crystal & space group & case & experiment & method & result \\
\hline
Heusler MnCo2Si & Fm-3m & -1% biaxial strain in the (001) plane & - & r²SCAN & density 7.735 g/cm³; mean distance to the nearest neighbour 2.411 Å; shortest distance from Mn to its first shell of neighbours 2.411 Å; longest distance from Mn to its first shell of neighbours 2.411 Å; strain normal to the (001) plane 1.080 % \\
NbW2C & Cmcm & - & - & r²SCAN & density 14.63 g/cm³; mean distance to the nearest neighbour 2.293 Å; lattice constant a 3.104 Å; lattice constant b 9.338 Å; lattice constant c 7.403 Å; mean distance from the W site to its 5 nearest neighbours 2.464 Å \\
tetragonal YIrP₂ & I4̄m2, #119 & - & - & PBEsol & density 8.032 g/cm³; mean distance to the nearest neighbour 2.457 Å; lattice constant a 3.833 Å; lattice constant c 9.654 Å; mean distance from the Ir site to its 4 nearest neighbours 2.295 Å \\
Cr2FeCo3Ga2C2 & Fmmm & - & - & r²SCAN & density 7.620 g/cm³; mean distance to the nearest neighbour 2.046 Å; lattice constant a 7.552 Å; lattice constant b 7.556 Å; lattice constant c 7.639 Å; mean distance from Co to its 2 nearest neighbours 1.883 Å \\
cubic Rb₃GaH₆ & Fm3̄m, #225 & - & - & r²SCAN & density 3.209 g/cm³; mean distance to the nearest neighbour 2.136 Å; lattice constant a 8.826 Å; mean distance from the Ga site to its 6 nearest neighbours 1.775 Å \\
tetragonal ordered Mg₀.₅Zn₀.₅Se & P4̄m2, #115 & (4+4) SL & - & r²SCAN & density 4.215 g/cm³; mean distance to the nearest neighbour 2.507 Å; lattice constant a 4.090 Å; lattice constant c 23.32 Å; mean distance from Zn to its 4 nearest neighbours 2.469 Å; mean distance from Mg to its 4 nearest neighbours 2.556 Å \\
tetragonal LaRu₂GeAs & I4mm, #107 & - & - & r²SCAN & density 8.664 g/cm³; mean distance to the nearest neighbour 2.609 Å; lattice constant a 4.260 Å; lattice constant c 10.32 Å; mean distance from the La site to its 22 nearest neighbours 3.541 Å \\
monoclinic Pb₃Sn₃SeS₅ & Cm, #8 & - & - & r2SCAN+rVV10 & density 6.330 g/cm³; mean distance to the nearest neighbour 2.773 Å; lattice constant a 7.018 Å; lattice constant b 12.16 Å; lattice constant c 7.842 Å; β of the conventional cell 107.3 ° \\
Rb2AsF5 & I4mm & - & - & HSE06 & density 3.488 g/cm³; mean distance to the nearest neighbour 2.162 Å; lattice constant a 6.422 Å; lattice constant c 7.869 Å; mean distance from the Rb site to its 10 nearest neighbours 3.064 Å \\
monoclinic SrZrO₃ (strontium zirconium trioxide) & P2₁/m, #11 & - & SrZrO3 (Pnma): density = 5.48 g/cm³ & r²SCAN & density 4.038 g/cm³; mean distance to the nearest neighbour 2.063 Å; lattice constant a 6.016 Å; lattice constant b 3.911 Å; lattice constant c 8.472 Å; β of the conventional cell 110.6 ° \\
Ca6Se3O2 & C2/m & - & - & HSE06 & density 3.370 g/cm³; mean distance to the nearest neighbour 2.590 Å; lattice constant a 6.601 Å; lattice constant b 11.87 Å; lattice constant c 6.689 Å; β of the conventional cell 106.7 ° \\
CdZn5Se2Te4 & P3m1 & - & - & r²SCAN & density 5.543 g/cm³; mean distance to the nearest neighbour 2.568 Å; lattice constant a 4.266 Å; lattice constant c 21.05 Å; mean distance from the Cd site to its 4 nearest neighbours 2.689 Å \\
trigonal Ga₂AlAs₃ & P3̄m1, #164 & - & - & r²SCAN & density 5.779 g/cm³; mean distance to the nearest neighbour 2.643 Å; lattice constant a 3.756 Å; lattice constant c 9.201 Å; mean distance from the Ga site to its 6 nearest neighbours 2.669 Å \\
Zn2TiPbO6 & R3 & - & - & HSE06 & density 7.168 g/cm³; mean distance to the nearest neighbour 1.961 Å; lattice constant a 5.251 Å; lattice constant c 14.02 Å; mean distance from the Pb site to its 6 nearest neighbours 2.167 Å \\
rhombohedral NiCuAl₂ & R3m, #160 & - & - & r²SCAN & density 5.753 g/cm³; mean distance to the nearest neighbour 2.488 Å; lattice constant a 2.724 Å; lattice constant c 23.75 Å; mean distance from the Ni site to its 12 nearest neighbours 2.591 Å \\
cubic LuIr₄Au & F4̄3m, #216 & - & - & r²SCAN & density 18.78 g/cm³; mean distance to the nearest neighbour 2.760 Å; lattice constant a 7.389 Å; mean distance from the Ir site to its 6 nearest neighbours 2.612 Å \\
orthorhombic CuGaSSe & I2₁2₁2₁, #24 & - & - & HSE06 & density 4.949 g/cm³; mean distance to the nearest neighbour 2.340 Å; lattice constant a 5.476 Å; lattice constant b 5.528 Å; mean distance from Ga to its 4 nearest neighbours 2.361 Å \\
monoclinic ordered CaGeTe₀.₅Se₁.₅ & Pm, #6 & - & - & r²SCAN & density 4.663 g/cm³; mean distance to the nearest neighbour 2.808 Å; lattice constant a 7.287 Å; lattice constant b 4.172 Å; lattice constant c 7.329 Å; β of the conventional cell 109.5 ° \\
KRhTe2 & P-3m1 & - & - & r²SCAN & density 5.834 g/cm³; mean distance to the nearest neighbour 2.901 Å; lattice constant a 4.100 Å; lattice constant c 7.767 Å; mean distance from the K site to its 8 nearest neighbours 3.599 Å \\
tetragonal CuAgGa₂Se₄ & I4̄, #82 & - & - & r²SCAN & density 5.577 g/cm³; mean distance to the nearest neighbour 2.451 Å; lattice constant a 5.785 Å; lattice constant c 11.15 Å; mean distance from Cu to its 4 nearest neighbours 2.433 Å; mean distance from Ag to its 4 nearest neighbours 2.614 Å \\
In3Au4Sn & Im-3m & - & - & r²SCAN & density 12.33 g/cm³; mean distance to the nearest neighbour 3.013 Å; lattice constant a 6.959 Å; mean distance from the In site to its 8 nearest neighbours 3.013 Å \\
Ti2Pd2LiAg & Amm2 & - & - & r²SCAN & density 7.542 g/cm³; mean distance to the nearest neighbour 2.651 Å; lattice constant a 4.648 Å; lattice constant b 4.674 Å; lattice constant c 8.581 Å; mean distance from the Ti site to its 10 nearest neighbours 2.757 Å \\
rock-salt indium monophosphide & - & +1% (110) biaxial strain & unstrained InP (cubic, F-43m): density = 4.79 g/cm³ & r²SCAN & density 5.760 g/cm³; mean distance to the nearest neighbour 2.752 Å; shortest distance from P to its first shell of neighbours 2.752 Å; longest distance from P to its first shell of neighbours 2.775 Å; strain normal to the (110) plane -0.694 % \\
triclinic ordered GaAlTe₀.₅Se₂.₅ & P1, #1 & - & - & HSE06 & density 4.396 g/cm³; mean distance to the nearest neighbour 2.392 Å; lattice constant a 6.893 Å; lattice constant b 6.992 Å; lattice constant c 7.523 Å; mean distance from Se to its 2 nearest neighbours 2.400 Å \\
Mo2AlSb3 & P-4m2 & - & - & r²SCAN & density 8.228 g/cm³; mean distance to the nearest neighbour 2.803 Å; lattice constant a 3.851 Å; lattice constant c 7.948 Å; mean distance from the Mo site to its 9 nearest neighbours 2.852 Å \\
AgMg2BO4 & I-42m & - & - & r²SCAN & density 4.588 g/cm³; mean distance to the nearest neighbour 1.724 Å; lattice constant a 4.747 Å; lattice constant c 7.428 Å; mean distance from the Mg site to its 4 nearest neighbours 1.996 Å \\
W2Mo4CoRu3 & Amm2 & - & - & r²SCAN & density 12.42 g/cm³; mean distance to the nearest neighbour 2.610 Å; lattice constant a 4.420 Å; lattice constant b 4.421 Å; lattice constant c 15.24 Å; mean distance from Co to its 14 nearest neighbours 2.851 Å \\
tetragonal NbNi & P4/mmm, #123 & - & - & r²SCAN & density 8.970 g/cm³; mean distance to the nearest neighbour 2.703 Å; lattice constant a 2.716 Å; lattice constant c 3.805 Å; mean distance from the Ni site to its 12 nearest neighbours 2.707 Å \\
orthorhombic Sc₂Al₃AgSe₈ & Imm2, #44 & - & - & HSE06 & density 4.642 g/cm³; mean distance to the nearest neighbour 2.497 Å; lattice constant a 7.641 Å; lattice constant b 7.699 Å; lattice constant c 11.07 Å; mean distance from Sc to its 4 nearest neighbours 2.656 Å \\
tetragonal ordered Zr₂.₅Ti₀.₅Sn & I4/mmm, #139 & - & - & r²SCAN & density 7.124 g/cm³; mean distance to the nearest neighbour 3.121 Å; lattice constant a 6.241 Å; lattice constant c 8.873 Å; mean distance from Ti to its 12 nearest neighbours 3.126 Å; mean distance from Zr to its 12 nearest neighbours 3.126 Å \\
orthorhombic B₃PAsSb & Imm2, #44 & - & - & r²SCAN & density 5.013 g/cm³; mean distance to the nearest neighbour 2.071 Å; lattice constant a 3.427 Å; lattice constant b 3.430 Å; lattice constant c 14.66 Å; mean distance from the B site to its 4 nearest neighbours 2.108 Å \\
orthorhombic Zr₃Ga₅ & Pmmm, #47 & - & - & r²SCAN & density 7.173 g/cm³; mean distance to the nearest neighbour 2.827 Å; lattice constant a 3.987 Å; lattice constant b 4.163 Å; lattice constant c 8.680 Å; mean distance from the Zr site to its 12 nearest neighbours 2.961 Å \\